[DFT-PBEsol] AgCuCoSn (Pmm2): electronic DOS in a window of about ±0.2 eV centered on the Fermi energy = 0.460 states/eV per atom